First-principles data

amorphous InGaZnO4 quenched at 270 K/ps, O atom (bonded to 1 In, 1 Ga and 1 Zn; 3.45 Å from the defect) at interstitial H (charge -1; as a hydroxyl; nearest metals In at 2.7 Å, In at 2.8 Å, Ga at 3.2 Å, In at 3.5 Å and Zn at 3.5 Å) by r²SCAN (remark: not checked against measurements; a learned potential made the glass; it may ionize in a larger cell; metals trap two of the electrons, and in HSE06 such forms are almost never as stable as charge +1; without the cell's charged background, about 0.2 eV higher per unit of positive charge; with the core hole its sign may differ) → O 1s binding energy shift in the initial-state approximation, relative to the O mean in the pristine film 0.16 eV, defect-induced initial-state shift in the O 1s binding energy of the same atom -0.03 eV